DFT results

At the r²SCAN level, La3RuAg (space group #2) shows an average volume per atom of 29.3 Å^3/atom.
At the r2SCAN+rVV10 level, Ba5PdSe4 (space group #139) shows an average volume per atom of 35.6 Å^3/atom.
According to r2SCAN+rVV10, ordered Cs0.5Rb0.25K0.25I (space group #10) has an average volume per atom of 50.9 Å^3/atom.
According to r²SCAN, Y3AgIn3Ge2 (space group P-62m) has an average volume per atom of 22.9 Å^3/atom.
According to r²SCAN, Cs2AgScF6 (space group #225) has an average volume per atom of 18.1 Å^3/atom.
At the r2SCAN+rVV10 level, Tl3Pm2YSe6 (space group #12) shows an average volume per atom of 29.5 Å^3/atom.
According to r²SCAN, NdP5 (space group #11) has an average volume per atom of 21.6 Å^3/atom.
According to r2SCAN+rVV10, Na8Sb2Se (space group Immm) has an average volume per atom of 26.3 Å^3/atom.